{"compound": "LiCuSc2Se4", "space_group": "#121", "method": "PET-OMat-S (machine-learned potential)", "bulk modulus B [GPa]": 44}
{"compound": "AgCu2Pt", "space_group": "#40", "method": "GGA-PBEsol", "bulk modulus B [GPa]": 176}
{"compound": "aluminum orthoniobate (AlNbO4)", "space_group": "#13", "method": "GGA-PBEsol", "bulk modulus B [GPa]": 209}
{"compound": "LiTiRhSi", "space_group": "#216", "method": "PET-OMAD-S (machine-learned potential)", "bulk modulus B [GPa]": 153}
{"compound": "Ca6Mg2Cu3Ag", "space_group": "#107", "method": "GGA-PBEsol", "bulk modulus B [GPa]": 34}
{"compound": "CaAg2SiSTe3", "space_group": "Cm", "method": "MACE-MPA-0 (machine-learned potential)", "bulk modulus B [GPa]": 30}
{"compound": "Al3Ge", "space_group": "#221", "method": "LDA", "bulk modulus B [GPa]": 75}
{"compound": "HfOsCoGa", "space_group": "#216", "method": "PET-OMat-S (machine-learned potential)", "bulk modulus B [GPa]": 191}
{"compound": "MnGaAl2", "space_group": "I4/mmm", "method": "PET-OMat-S (machine-learned potential)", "bulk modulus B [GPa]": 108}
{"compound": "Ba5SrTe2Se4", "space_group": "#12", "method": "SevenNet-l3i5 (machine-learned potential)", "bulk modulus B [GPa]": 32}
{"compound": "sodium indate (NaInO2)", "space_group": "#166", "method": "GGA-PBEsol", "bulk modulus B [GPa]": 99}
{"compound": "Na3AgAu2F6", "space_group": "#12", "method": "r²SCAN", "bulk modulus B [GPa]": 46}
{"compound": "CaAuSi", "space_group": "#129", "method": "GGA-PBEsol", "bulk modulus B [GPa]": 67}
{"compound": "LuAsTe", "space_group": "#129", "method": "GGA-PBEsol", "bulk modulus B [GPa]": 76}
{"compound": "BaSr2Sb2", "space_group": "P-3m1", "method": "GGA-PBEsol", "bulk modulus B [GPa]": 29}
{"compound": "Ti2PdAu3", "space_group": "#99", "method": "GGA-PBEsol", "bulk modulus B [GPa]": 183}